DFT results

DFT-PBE gives Fe9Ir7 (space group Pm-3m) a magnetic moment per atom of 0.08 μ_B/atom.

r2SCAN+U gives AgVF6 (space group P312) a magnetic moment per atom of 0.00 μ_B/atom.

r2SCAN+U predicts that SrNiF5 (space group C2/c) has a magnetic moment per atom of 0.00 μ_B/atom.

DFT-r2SCAN gives BaCoS2 (space group P2_1/m) a magnetic moment per atom of 0.00 μ_B/atom.

DFT-r2SCAN predicts that V2(BO3)(CO3) (space group P2/c) has a magnetic moment per atom of 0.50 μ_B/atom.

DFT-r2SCAN gives K3BaRhO5 (space group P1) a magnetic moment per atom of 0.00 μ_B/atom.

DFT-PBE predicts that cubic FeV2O4 has a magnetic moment per atom of 0.00 μ_B/atom. As measured, it has a saturation moment per atom of 0.279 μB (spinel).

DFT-r2SCAN predicts that CrN (space group P-6m2) has a magnetic moment per atom of 0.00 μ_B/atom.

r2SCAN+U+rVV10 predicts that LiMnVCl6 (space group P312) (remark: the magnetic order is undecided) has a magnetic moment per atom of 0.78 μ_B/atom.

HSEsol predicts that Na2CuSb (space group Cmcm) has a magnetic moment per atom of 0.00 μ_B/atom.

r2SCAN+rVV10 predicts that CsInBr4 (space group I-4) has a magnetic moment per atom of 0.00 μ_B/atom.

r2SCAN+rVV10 gives LaSeCl (space group Pnma) a magnetic moment per atom of 0.00 μ_B/atom.

r2SCANh predicts that NaCa2Ta3O10 (space group I-4m2) has a magnetic moment per atom of 0.00 μ_B/atom.

r2SCAN+rVV10 predicts that TlInCl2 (space group P2_1/m) has a magnetic moment per atom of 0.00 μ_B/atom.

r2SCAN+rVV10 gives Rb2UHfSe6 (space group Fm-3m) a magnetic moment per atom of 0.00 μ_B/atom.

DFT-r2SCAN gives TlMoO3 (space group Fd-3m) a magnetic moment per atom of 0.18 μ_B/atom.

r2SCAN+rVV10 predicts that RbAlH4 (space group I4_1/amd) has a magnetic moment per atom of 0.00 μ_B/atom.

DFT-r2SCAN predicts that cobalt(III) phosphate (space group Pnma) has a magnetic moment per atom of 0.00 μ_B/atom.

r2SCAN+rVV10 predicts that Mn12F23 (space group Imm2) has a magnetic moment per atom of 0.03 μ_B/atom.

DFT-r2SCAN predicts that Sm3Hg5 (space group Cmcm) (remark: 4f moments left out) has a magnetic moment per atom of 0.00 μ_B/atom.

DFT-r2SCAN predicts that Sr2AlSbO6 (space group Cmcm) has a magnetic moment per atom of 0.00 μ_B/atom.

DFT-r2SCAN gives NbFeSi (space group Pnma) a magnetic moment per atom of 0.00 μ_B/atom.

DFT-r2SCAN gives NaMn2O4 (space group P4_122) a magnetic moment per atom of 0.00 μ_B/atom.

DFT-PBE predicts that Hf7Ni6Sn7 (space group Amm2) has a magnetic moment per atom of 0.00 μ_B/atom.